Simulation summary

r2SCAN predicts that an O atom (bonded to 1 In, 1 Ga and 1 Zn; 2.69 Å from the defect) at interstitial H (charge -1; as a hydroxyl; nearest metals Zn at 2.4 Å, Zn at 2.4 Å, Zn at 2.5 Å, Zn at 2.5 Å and Ga at 2.6 Å) in amorphous InGaZnO4 of low density (4.75 g/cm³) (remark: not checked against measurements; a learned potential made the glass; it may ionize in a larger cell; metals trap two of the electrons, and in HSE06 such forms are almost never as stable as charge +1; without the cell's charged background, about 0.2 eV higher per unit of positive charge; with the core hole its sign may differ) has an initial-state O 1s binding-energy shift (relative to its element's mean in the defect-free film) of -0.66 eV and an initial-state O 1s binding-energy shift (relative to the same atom without the defect) of -0.37 eV.